{"compound": "tetragonal Zn3Dy5 (105)", "space_group": "I4/mcm", "method": "DFT (r2SCAN)", "surface energy γ [J/m^2]": 1.27}
{"compound": "HfTi3N2", "space_group": "Amm2", "system": "(102) surface", "method": "DFT (r2SCAN)", "surface energy γ [J/m^2]": 2.38}
{"compound": "orthorhombic InAsS (001)", "space_group": "Pnma", "method": "r2SCAN+rVV10", "surface energy γ [J/m^2]": 0.21}
{"compound": "orthorhombic Ga6Mn2Hf3 (010)", "space_group": "Pmmn", "method": "DFT (r2SCAN)", "surface energy γ [J/m^2]": 1.61}
{"compound": "tetragonal CoMn (001)", "space_group": "P4/mmm", "method": "DFT (r2SCAN)", "surface energy γ [J/m^2]": 2.59}
{"compound": "inverse Heusler CoFe2Si (111)", "method": "DFT-PBEsol", "surface energy γ [J/m^2]": 2.88}
{"compound": "cubic Al3Dy (210)", "space_group": "Pm-3m", "method": "DFT (r2SCAN)", "surface energy γ [J/m^2]": 1.24}
{"compound": "hexagonal ScTe (20-21)", "space_group": "P63/mmc", "method": "DFT (r2SCAN)", "surface energy γ [J/m^2]": 0.63}
{"compound": "rhombohedral RuSr3NaO6 (01-12)", "space_group": "R-3c", "method": "DFT (r2SCAN)", "surface energy γ [J/m^2]": 1.15}
{"compound": "Ti6AuSn", "space_group": "Pm-3", "system": "(110) surface", "method": "DFT (r2SCAN)", "surface energy γ [J/m^2]": 2.05}
{"compound": "orthorhombic Ga3IrSr (221)", "space_group": "Cmcm", "method": "DFT (r2SCAN)", "surface energy γ [J/m^2]": 1.00}
{"compound": "orthorhombic Mg7Bi16TlO48 (010)", "space_group": "Fmmm", "method": "DFT-PBEsol", "surface energy γ [J/m^2]": 0.87}